Computed values

| Compound | Space group | Case | Theory | Remark | Total magnetic moment per atom [μ_B/atom] | measured |
|---|---|---|---|---|---|---|
| pyrophanite (MnTiO$_{3}$) | R-3, no. 148 | (0001) plane strained biaxially by -4.5%, remaining dimensions unchanged | PBE+U | - | 0.00 | - |
| bismuth ruthenium titanium oxide (Bi$_{2}$RuTiO$_{6}$) | P4/mmm, no. 123 | - | PBEsol | - | 0.05 | - |
| β-Co | - | - | LDA+SOC | - | 1.54 | saturation moment per atom = 1.7 μB (fcc, bulk phase value) |
| manganese zinc sulfide (MnZnS$_{2}$) | Cm, no. 8 | (010) in-plane biaxial strain of -1% | LDA | - | 0.00 | - |
| manganese niobium phosphide (MnNbP$_{2}$) | P-3m1, no. 164 | - | WC | - | 0.51 | - |
| PdCoSi | Amm2 | - | revPBE | - | 0.23 | - |
| lithium manganese zirconium fluoride (LiMnZr$_{2}$F$_{11}$) | C2/m, no. 12 | - | PBE+U | - | 0.33 | - |
| MnCo$_{6}$Pt intermetallic | P4/mmm, no. 123 | uniaxial [110] strain of -1% | PBEsol | doubtful | 0.66 | - |
| Mn$_{2}$AlB$_{2}$ MAB phase | - | - | PBE | - | 0.15 | - |
| manganese aluminum tantalum oxide (Mn$_{2}$AlTaO$_{6}$) | Fm-3m, no. 225 | in the unit cell of Mg$_{2}$AlTaO$_{6}$ | PBEsol+U | - | 1.00 | - |
| Ni | - | - | PBE | - | 0.67 | saturation moment per atom = 0.6 μB (bulk value) |
| antiperovskite Mn$_{3}$GaC | - | magnetic moments reversed on every other (111) plane | r²SCAN | - | 0.00 | Mn3GaC (cubic perovskite, Pm-3m): saturation moment per atom = 0.852 μB (ferromagnetic cubic phase) |